We ran r2SCAN+rVV10 on a surface Al atom (bonded to 6 Ni and 4 Al, and to Cl of the adsorbate; level with the adsorbate-free surface's top heavy atom) beside reacted Si2Cl6 (split into Cl5Si2 (on Ni) and Cl (on Al and Ni)) on clean NiAl(110) (surface coverage 1.08 nm⁻²) (remark: other products may be lower) and found that its shortest bond length Al-Ni is 2.43 Å, its longest bond length Al-Ni is 2.60 Å, its shortest bond length Al-Al is 2.83 Å, its longest bond length Al-Al is 2.97 Å and its bond length Al-Cl (to the adsorbate) is 2.32 Å.